DFT results

At the r²SCAN+D3(BJ) level, Bi8Se5Cl (#166) (two solute atoms far from each other) (remark: doubtful) shows an interaction energy of the pair (negative for attraction) of 0.232 eV.